Crystal	Case	Method	Remark	Result
amorphous InGaZnO4 with 6.9 OH per 100 Å² of surface	reaction O-H* + MoF6 → O-MoF5* + HF (with that O pulled off the surface in the product's settled form), cell footprint 1.16 nm²	ωB97M-V//r2SCAN+rVV10	not checked against measurements; one patch of a glass that a learned potential made; other bonds change too; the slab has a lower form	ΔE, separated reactants → adsorbed products -1.66 eV; reaction energy from the separated reactants to the separated products -0.78 eV; energy required to desorb the gaseous product 0.88 eV
amorphous HfO2 with 6.7 OH per 100 Å² of surface	reaction C4H11O3Si* + H* → Si(nBu)(OH)3 at a full inhibitor layer of butyltrihydroxysilane (bound by Si(nBu)(OH)3 + OH* → SiC4H11O3* + H2O; 4.2 per nm²), cell footprint 1.19 nm²	transition-state theory on optB88-vdW//r2SCAN+rVV10	r2SCAN+rVV10 missed its lab check on layers' densities and losses; one patch of a glass that a learned potential made; the loss may only thin the layer; the reference surface relaxed to a lower form	log10 of net reaction events per site per second at 150 °C, disregarding competing reactions -7.3; log10 of net reaction events per site per second at 250 °C, disregarding competing reactions -1.8; log10 of net reaction events per site per second at 350 °C, disregarding competing reactions 1.9; log10 of net reaction events per site per second at 450 °C, disregarding competing reactions 4.6
model Ru native oxide: disordered RuO2 overlayer on Ru(0001), 3.8 OH per nm²	tricarbonyl(trimethylenemethane)ruthenium adsorbed on a full inhibitor layer of 3-hexyne (bound by hexyne → C6H10*; 0.6 per nm²), cell footprint 1.57 nm²	transition-state theory on optB88-vdW//r2SCAN+rVV10	not checked against measurements; its electronic state is in doubt; one patch of a glass that a learned potential made; with estimated vibrations	activation energy of non-dissociative desorption at 250 °C (Arrhenius) 0.96 eV; decadic logarithm of the molecular desorption rate constant in s⁻¹ at 150 °C 6.1; decadic logarithm of the molecular desorption rate constant in s⁻¹ at 250 °C 8.3; decadic logarithm of the molecular desorption rate constant in s⁻¹ at 350 °C 9.8
low-cristobalite SiO2(101) carrying 4.9 single (non-geminal) silanols per nm²	(cyclopentadienyl)tris(dimethylamido)hafnium adsorbed, cell footprint 1.63 nm²	r2SCAN+rVV10	-	minimum N(molecule)–H(surface) distance 1.59 Å; maximum relative elongation of the molecule's Hf–N bonds on adsorption 4 %; Q_Bader(adsorbate) 0.14 e
Cu2O(100) with 5.6 bridging OH per nm² (a model of copper's native oxide), carrying the product of O-H* + CoCp2 → O-Co(C5H5)* + CpH	reaction Co(C5H5)* + H2 → CoH* + CpH, in-plane cell area 1.43 nm², pressure of the gas 10 Pa	transition-state theory on HSE06-D3(BJ)//r2SCAN+rVV10	not checked against measurements; a bond of the adsorbed molecule is much longer than in the gas; a spin crossing wasn't calculated; its electronic state is in doubt; the precursor's own reaction is doubtful	log10 of net reaction events per site per second at 150 °C, disregarding competing reactions -15.7; log10 of net reaction events per site per second at 250 °C, disregarding competing reactions -11.4; log10 of net reaction events per site per second at 350 °C, disregarding competing reactions -8.7; log10 of net reaction events per site per second at 450 °C, disregarding competing reactions -7.0
bare (100) face of TiN	reaction 2 SiC4H11O3* → SiC4H12O3* + C4H9 + SiHO3* at a full inhibitor layer of butyltrihydroxysilane (bound by Si(nBu)(OH)3 → SiC4H11O3* + ½ H2; 5.6 per nm²), cell footprint 1.78 nm²	transition-state theory on rev-vdW-DF2//r2SCAN+rVV10	r2SCAN+rVV10 missed its lab check on layers' densities and losses; other bonds change too; with estimated vibrations	Ea(forward, 250 °C) in the Arrhenius rate law 3.14 eV; log10(kf/s⁻¹) at 250 °C -16.5; log10 of the one-way (forward) rate per site in s⁻¹ at 250 °C, with no reverse reaction -16.5
clean (0001) surface of ruthenium	reaction Ru(tmm)(CO)3 → Ru(tmm)(CO)2* + CO* (Ru(tmm)(CO)3 = tricarbonyl(trimethylenemethane)ruthenium) at a full inhibitor layer of pinacolborane (bound by HBpin → BC6H12O2* + ½ H2; 2.5 per nm²), in-plane cell area 1.57 nm², pressure of the gas 10 Pa	transition-state theory on rev-vdW-DF2//r2SCAN+rVV10	not checked against measurements; from a constrained structure, not a true saddle; the final products' energy is unknown; the inhibitors move aside, over an unknown barrier; the top may be a constrained point on the way into the layer; with estimated vibrations	log10 of net reaction events per site per second at 150 °C, disregarding competing reactions -36.9; log10 of net reaction events per site per second at 250 °C, disregarding competing reactions -30.0; log10 of net reaction events per site per second at 350 °C, disregarding competing reactions -25.3
amorphous WO3 slab with a surface OH density of 4.1 per nm², modeling the native oxide on tungsten	reaction [C2H5O]* + MoCl5 → Cl* + [C2H5O]MoCl4 at a full inhibitor layer of ethanol (bound by EtOH + OH* → C2H5O* + H2O; 3.4 per nm²), less one molecule per cell,, in-plane cell area 1.46 nm², pressure of the gas 10 Pa	transition-state theory on rev-vdW-DF2//r2SCAN+rVV10	not checked against measurements; a higher saddle may lie on the way; a lower path may exist; an unconfirmed saddle; one patch of a glass that a learned potential made; with estimated vibrations	decadic logarithm of the rate coefficient in s⁻¹ for reaction out of the adsorbed state at 400 °C -0.5
bare W(110)	reaction SiH2(NEt2)2 → SiH(NEt2)2* + H* (SiH2(NEt2)2 = bis(diethylamino)silane) at a full inhibitor layer of butanethiol (bound by BuSH → C4H9S* + ½ H2; 6.1 per nm²), 1.48 nm² cell	optB88-vdW//r2SCAN+rVV10	not checked against measurements; from a constrained structure, not a true saddle; the inhibitors move aside, over an unknown barrier	ΔETS (vs. separated reactants) 8.74 eV; ETS − EIS, with the adsorbed state as initial state (IS) 9.40 eV; inhibitor-induced shift in transition-state energy (inhibited minus uninhibited surface, each at its best site) 12.03 eV
bare (110) face of NiAl	reaction BuSH → SBu* + H* (by S-H scission; BuSH = butanethiol), in-plane cell area 0.92 nm², pressure of the gas 10 Pa	transition-state theory on r2SCAN+rVV10	this method missed its lab check on sticking probabilities; an unconfirmed saddle; assumes that the H is carried off; with estimated vibrations	log10 of net reaction events per site per second at 150 °C, disregarding competing reactions 4.4; log10 of net reaction events per site per second at 250 °C, disregarding competing reactions 4.4; log10 of net reaction events per site per second at 350 °C, disregarding competing reactions 4.2; log10 of net reaction events per site per second at 450 °C, disregarding competing reactions 3.9
OH-terminated wz-CoO(0001), 5.7 bridge-bonded OH per nm², a model for cobalt's native oxide	bis(ethylcyclopentadienyl)ruthenium adsorbed on a full inhibitor layer of (dimethylamino)trimethylsilane (bound by SiMe3(NMe2) + H* → SiC3H9* + C2H7N; 2.8 per nm²), cell footprint 1.40 nm²	r2SCAN+rVV10	-	d_min(H_molecule–C_inhibitor) 2.65 Å; vertical distance of the precursor's Ru above the undisturbed layer's highest heavy atom 4.2 Å; Q_Bader(adsorbate) -0.01 e
Ge(100)-2×1:H, with a single H on every dimer atom	reaction MoCl5 → MoCl4* + Cl*, cell footprint 1.28 nm²	r2SCAN+rVV10	not checked against measurements	ΔE, separated reactants → adsorbed products, annealed surface -0.92 eV
a-TiO2 with 4.1 OH nm⁻², bearing O-Ru(C5H5)(CO)2* from O-H* + CpRu(CO)2Et → O-Ru(C5H5)(CO)2* + C2H6	reaction Ru(C5H5)(CO)2* + H2 → RuH(CO)2* + CpH, cell footprint 1.46 nm²	rev-vdW-DF2//r2SCAN+rVV10	not checked against measurements; one patch of a glass that a learned potential made	ETS − EIS, with the adsorbed state as initial state (IS) 2.27 eV; ΔETS (vs. separated reactants) 2.19 eV; ΔE, separated reactants → adsorbed products 0.60 eV; reaction energy from the separated reactants to the separated products 2.54 eV; energy required to desorb the gaseous product 1.94 eV
amorphous Al2O3 with 7.2 OH per 100 Å² of surface	MoCl5 adsorbed on a full inhibitor layer of trimethoxy(phenyl)silane (bound by SiPh(OMe)3 + H* → SiC8H11O2* + CH4O; 1.8 per nm²), cell footprint 1.11 nm²	transition-state theory on r2SCAN+rVV10	not checked against measurements; one patch of a glass that a learned potential made; the slab has a lower form; with estimated vibrations	activation energy of non-dissociative desorption at 400 °C (Arrhenius) 1.01 eV; log10(A_des / s⁻¹) for molecular desorption at 400 °C 18.2; decadic logarithm of the molecular desorption rate constant in s⁻¹ at 250 °C 8.5; decadic logarithm of the molecular desorption rate constant in s⁻¹ at 400 °C 10.7; decadic logarithm of the molecular desorption rate constant in s⁻¹ at 550 °C 12.0
hydroxylated (0001) face of hexagonal wurtzite ZnO with OH in bridging positions at 5.6 groups per nm²	reaction O-H* + HfCp(NMe2)3 → O-Hf(C5H5)(NMe2)2* + HNMe2 (HfCp(NMe2)3 = (cyclopentadienyl)tris(dimethylamido)hafnium), in-plane cell area 1.08 nm², pressure of the gas 10 Pa	transition-state theory on rev-vdW-DF2//r2SCAN+rVV10	this method missed its lab check on sticking probabilities; a lower path may exist; a lower, reacted state exists; includes a rearrangement of the surface; other bonds change too; the adsorbed molecule has a nearly broken bond; the polar slab has an unscreened field	Arrhenius activation energy of the reaction from the adsorbed state at 250 °C 0.03 eV; decadic logarithm of the rate coefficient in s⁻¹ for reaction out of the adsorbed state at 250 °C 12.2
hydroxylated m-ZrO2(-111) slab carrying 4.5 bridging OH per nm²	reaction C2H5O* + H2O → EtOH + OH* at a full inhibitor layer of ethanol (bound by EtOH + OH* → C2H5O* + H2O; 4.5 per nm²), cell footprint 1.33 nm²	r2SCAN+rVV10	-	ZPE correction to ETS (reference: separated reactants) 0.02 eV